DFT results

We ran GGA-PBEsol on a single In adatom on bare InAs(110) (remark: the same calculation in r2SCAN+rVV10 missed its lab check on barriers) and found that its minimum activation energy for surface diffusion by hopping is 0.282 eV and its surface migration energy by the hopping mechanism, second easiest direction is 0.624 eV.

When the dissociation step c-CH(O)CHCHCHCH(ad) → c-C5H5(ad) + O(ad) on ruthenium (10-15) is calculated with harmonic transition-state theory on optB88-vdW//rev-vdW-DF2 (remark: the same calculation in rev-vdW-DF2 missed its lab check on barriers), the log10 of the forward rate coefficient in s⁻¹ at 200 °C is 11.0, the log10 of the forward rate coefficient in s⁻¹ at 300 °C is 11.3, the log10 of the forward rate coefficient in s⁻¹ at 400 °C is 11.6 and the log10 of the reverse rate constant in s⁻¹ at 300 °C, per site at unit coverages is -1.9.

We ran ωB97M-V//ωB97X-D3(BJ) on NH2 elimination from gaseous SnH2(NH2)2⁺ yielding SnH2(NH2)⁺ (remark: not checked against measurements) and found that its energy change on dissociation at 0 K is 1.51 eV.

When a Cl atom (bonded to Si of the surface; one of 2 alike) of reacted WCl5 (split into Cl2W (on Co and Si), 2 × Cl (on Si) and Cl (on Co and Si)) on clean Si-Co-Si trilayer-terminated CoSi2(111) (θ = 0.91 nm⁻²) is calculated with r2SCAN ΔSCF on r2SCAN+rVV10 geometries (remark: its lab check passed, but had no case like this; other products may be lower), the Cl 2p3/2 BE (vs. E_F, one-point calibration to experiment) is 198.21 eV.